Simulation summary

Crystal; System; Functional; Remark; Result
amorphous oxide with a metal composition of In:Ga:Zn = 2:1:1; "O atom (bonded to 2 In and 2 Ga; to 2 In and 1 Ga without the defect; 2.93 Å from the defect) at an O vacancy with one H 2.9 Å away (charge -1; as H on metal; the missing O was bonded to 2 In, 1 Ga and 1 Zn; the metals nearest to the vacant site are Ga at 1.6 Å, In at 1.9 Å, Zn at 2.3 Å, In at 2.3 Å and Zn at 3.0 Å)"; DFT-r2SCAN; "such values missed their lab check; a learned potential made the glass; it may ionize in a larger cell; metals trap two of the electrons, and in HSE06 such forms are almost never as stable as charge +1"; "electric quadrupole coupling constant C_Q of the O-17 nucleus -2.24 MHz; electric-field-gradient (EFG) asymmetry η 0.49"
amorphous oxide with a metal composition of In:Ga:Zn = 3:2:1; "O atom (bonded to 1 In and 2 Ga; 3.83 Å from the defect) (the lower in coupling of 2 such) at an O vacancy holding one H (charge +1; as H on metal; the missing O was bonded to 1 In, 1 Ga and 1 Zn; nearest metals Ga at 1.8 Å, In at 2.1 Å, Zn at 2.3 Å, Ga at 3.1 Å and In at 3.7 Å)"; DFT-r2SCAN; "such values missed their lab check; a learned potential made the glass"; "electric quadrupole coupling constant C_Q of the O-17 nucleus 5.10 MHz; electric-field-gradient (EFG) asymmetry η 0.18"
amorphous oxide with a metal composition of In:Ga:Zn = 1:3:6; "O atom (bonded to 2 Ga and 2 Zn; 3.73 Å from the defect) at an O vacancy with one H 3.7 Å away (charge -1; as H on metal; the missing O was bonded to 1 Ga and 3 Zn; the metals nearest to the vacant site are Ga at 1.3 Å, Ga at 1.7 Å, Zn at 2.3 Å, Zn at 3.3 Å and Zn at 3.4 Å)"; HSE06 on r²SCAN geometries; "such values missed their lab check; a learned potential made the glass; metals trap two of the electrons, and in HSE06 such forms are almost never as stable as charge +1"; electric quadrupole coupling constant C_Q of the O-17 nucleus 3.17 MHz
amorphous oxide with a metal composition of In:Ga:Zn = 10:1:1; O atom (bonded to 4 In at 2.11 to 2.24 Å), undefected host, quenched structure no. 7; r²SCAN with semicore states; "such values missed their lab check; a learned potential made the glass"; electric quadrupole coupling constant C_Q of the O-17 nucleus -2.39 MHz